Formula; System; Theory; Electron affinity [eV]
vacancy-ordered double perovskite Rb2PdCl6(331) surface; outermost layer 2 Cl, subsurface RbCl, from the bulk band edges; HSE06; 5.77